First-principles data

In the lab, unstrained TiO2 (anatase, I41/amd) shows a hole mass of 0.8 m_e. At the DFT-r2SCAN level, TiO2(B) (C2/m) (-2% uniaxial strain along [010]) (remark: doubtful) shows a reciprocal of the direction-averaged inverse hole effective mass of 3.894 m_0.

At the TPSS level, C15 CaAl2 (Fd-3m) shows a calculated E_gap of 0.00 eV.

According to DFT-PBEsol, Co2SnWO7 (Cm) has an a of 6.722 Å, a unit cell dimension b of 8.436 Å, a cell parameter along the c axis of 5.342 Å, a ρ_calc of 6.032 g/cc, an average nearest-neighbor distance of 1.883 Å and a lattice parameter β (conventional cell) of 104.6 degrees.

At the MACE-MPA-0+D3(BJ) (machine-learned potential) level, LaLuO3 (C2/m) shows a V/N of 14.2 Å³ per atom.

At the PET-OMAD-S (machine-learned potential) level, Zr3NbC4 (R-3m) ((0001) plane strained biaxially by +1%, remaining dimensions unchanged) shows a total energy per atom referenced to zero strain of 4.045 meV atom⁻¹ and an average in-plane stress (tensile positive) of 5.205 GPa.

At the PBE+D3(BJ) level, In4B3P7 (R3m) shows a density of states within about 0.4 eV of the Fermi energy of 0.060 states/eV per atom.

According to DFT-PBE, CuCo6Ni5 (P3m1) has a density of states within about 0.4 eV of the Fermi energy of 1.089 states/eV per atom, a spin polarisation in the vicinity of the Fermi level of -61.46 % and a maximum atom-resolved spin moment of 1.723 μ_B.

According to PET-OMAD-S (machine-learned potential), Rb2ClBr (P4/mmm) (+3% biaxial strain in the (001) plane) has a V/N of 33.2 Å³ per atom.

According to WC, FePtNi2 (Pmmm) has a magnetic moment of 1.07 μB/atom.

At the DFT-PBEsol level, a sheet of NiClI shows a magnetic moment of 0.65 μB/atom.

According to DFT-PBEsol, B2 NiMn (Pm-3m) has a density of states within about 0.4 eV of the Fermi energy of 0.887 states/eV per atom and a maximum atom-resolved spin moment of 3.235 μ_B.

According to DFT-PBE, La5FePb3 (P63/mcm) has a formation energy per atom of -0.41 eV/atom.